We ran transition-state theory on r2SCAN+rVV10 on the reaction Cl* + H* → HCl(g) (recombinative desorption) at two bonded surface atoms (In-Cl and Sb-H) on otherwise unpassivated InSb(110) surface (surface cell area 1.80 nm²) (remark: this method missed its lab check on barriers) and found that its log10(k/s⁻¹) at 300 °C is 3.8, its log10(k/s⁻¹) at 400 °C is 5.1 and its log10(k/s⁻¹) at 500 °C is 6.1. When a Si atom (bonded to 3 O at 1.66 to 1.84 Å and 1 Hf at 2.80 Å; 1.3 Å from the defect's centre; 0.7 Å into the amorphous SiO2 from the SiO2/HfO2 interface nearest the channel's upper face) at an O vacancy (charge 0; 0.1 Å into the amorphous HfO2 from the SiO2/HfO2 interface nearest the channel's upper face) in a stack of HfO2/SiO2 on Si(001) is calculated with HSE06 ΔSCF (remark: atoms' shifts narrowly missed their lab check; one small model of the interface; includes a wider rearrangement of the stack; atoms move off their sites; the frozen core made Si's shifts 12% too large in test molecules), the Si 2p binding energy shift with respect to the same atom without the defect is -0.85 eV. When an O atom (bonded to 1 In, 1 Ga and 1 Zn; 2.48 Å from the defect) at interstitial H (charge +1; as a hydroxyl; nearest metals Zn at 2.3 Å, Zn at 2.5 Å, Zn at 2.8 Å, Ga at 3.1 Å and Zn at 3.1 Å) in amorphous In-Ga-Zn oxide (In:Ga:Zn = 3:1:2) is calculated with HSE06 on r2SCAN geometries (remark: such values missed their lab check; a learned potential made the glass), the ¹⁷O quadrupole coupling constant (C_Q) is 5.10 MHz. We ran G0W0@ωB97X-D3(BJ)//ωB97X-D3(BJ) on gaseous WF5 (name: tungsten pentafluoride) (remark: not checked against measurements) and found that its electron binding energy of occupied level 1, numbered downward from the highest with degenerate levels taken together is 9.4 eV, its electron binding energy of occupied level 2, numbered downward from the highest with degenerate levels taken together is 15.1 eV, its electron binding energy of occupied level 3, numbered downward from the highest with degenerate levels taken together is 15.4 eV, its electron binding energy of occupied level 4, numbered downward from the highest with degenerate levels taken together is 16.5 eV, its electron binding energy of occupied level 5, numbered downward from the highest with degenerate levels taken together is 16.9 eV and its electron binding energy of occupied level 6, numbered downward from the highest with degenerate levels taken together is 17.5 eV. When a pair made of the N self-interstitial and an Y-for-Al substitution (N_i–Y_Al) in wurtzite aluminum nitride (space group P63mc, no. 186) (charge 0, spin 1/2, about Cs symmetry, nucleus: N with 4 Al at 1.88 to 1.91 Å, 2.79 Å from the atom with the most spin, mean of 2 alike) is calculated with r2SCAN on HSE06 geometries (remark: in a test radical the isotropic part was over 25% off the all-electron value), the ¹⁴N isotropic hyperfine coupling constant is 6.34 MHz and the ¹⁴N anisotropic hyperfine constant b (A∥ = a + 2b) is 1.72 MHz. When a S-for-As substitution (SAs) in c-boron arsenide (charge 0, 1 unpaired e⁻, defect conc. 1E20/cm³) is calculated with HSE06 (partly with r2SCAN force constants) + T-matrix and Boltzmann transport (remark: the same calculation in r2SCAN missed its lab check; leaves out scattering by the defect's spin or reorientation; from a small supercell, whose images affect the defect strongly; the force constants are rough), the average phonon-defect scattering rate at 1.5 THz due to the mass difference only is 0.067 ns⁻¹, the average phonon-defect scattering rate at 2 THz due to the mass difference only is 0.21 ns⁻¹, the average phonon-defect scattering rate at 3 THz due to the mass difference only is 1.1 ns⁻¹, the average phonon-defect scattering rate at 4 THz due to the mass difference only is 4.1 ns⁻¹, the average phonon-defect scattering rate at 6 THz due to the mass difference only is 29 ns⁻¹ and the average phonon-defect scattering rate at 8 THz due to the mass difference only is 51 ns⁻¹. When interstitial O atom in the vicinity of the a-HfO2/a-Al2O3 interface (interface 2, 0.3 Å inside the a-Al2O3, the 0 charge state binding to 2 Al and 1 Hf, the -2 state to 2 Al and 1 Hf) is calculated with HSE06 (remark: one site in one model; includes a wider rearrangement of the stack; the defect moves or rebonds away from this site; not converged with the cell's size; this method missed its lab check), the E(0/-2) − E_V, with E_V of amorphous HfO2 is 1.97 eV, the E_c − E(0/-2), amorphous HfO2 is 3.58 eV, the E(0/-2) − E_V, with E_V of amorphous Al2O3 is 1.74 eV and the E_c − E(0/-2), amorphous Al2O3 is 3.70 eV. We ran DD-RSH-CAM on Er on Te's site in alpha-TeO2 (remark: a further charge may be stable; this method missed its lab check) and found that its highest thermodynamically stable charge state is 3 e and its lowest stable net charge is -1 e. We ran r2SCAN with semicore states on an O atom (bonded to 1 Ga and 2 Zn at 1.85 to 1.91 Å) in amorphous Ga-Zn oxide (Ga:Zn = 1:2) (defect-free, quenched sample 4) (remark: such values missed their lab check; a learned potential made the glass) and found that its ¹⁷O quadrupole coupling constant (C_Q) is 4.87 MHz. When a Si dangling bond (backed by three C) near the interface of SiO2 on 4H-SiC(11-20) (0.8 Å into the 4H-SiC from interface 1, total charge 0, reaction: Si-H + H2O → Si-OH + H2) is calculated with RPBE (remark: one path at one site in one model; more than one step, with one saddle converged; the reactants have a lower arrangement; not checked against measurements), the forward barrier height is 1.49 eV. We ran r2SCAN-D4/SMD//B3LYP-D4 on the aqueous cleavage of the Si-O bond of Si(OH)3-OPO(OH)2 (a cluster model of phosphosilicate glass) by OH⁻ with N(CH3)4⁺ (1 M pre-complexed etchant, +3 explicit H2O, associative route) (remark: this method missed its lab check) and found that its activation free energy at 25 °C (largest rise from the reactants or any earlier minimum) is 52.1 kJ mol⁻¹ and its log10(k_Eyring/s⁻¹) per bond at 25 °C with 1 mol/L pre-associated etchant is 3.7. When the reaction Mo((CH3)3CN)2Cl2* → Mo((CH3)3CN)Cl2* + (CH3)3CN* on Mo(110) precovered with 9.1 CO per nm² (1.75 nm² surface supercell) is calculated with harmonic transition-state theory on rev-vdW-DF2 (remark: this method missed its lab check on clean surfaces' barriers; the surface itself rearranges; the layer rearranges into a higher form than its reference, and a lower one may exist; it may split as it lands; a ligand has nearly left the adsorbed molecule; the barrier may be far too high, as the path may not begin at the reactant's lowest pose; only an estimate, as no saddle converged; may be too fast, as any rise to the separated fragments isn't counted), the log10(k_1/s⁻¹), forward step, T = 200 °C is -2.1, the log10(k_1/s⁻¹), forward step, T = 300 °C is 0.8 and the log10(k_1/s⁻¹), forward step, T = 400 °C is 2.8.